Calculations on WTa3S6Te2 in P1, triclinic with DFT-LDA yield a density of states within about 0.4 eV of the Fermi level of 0.540 states/eV per atom.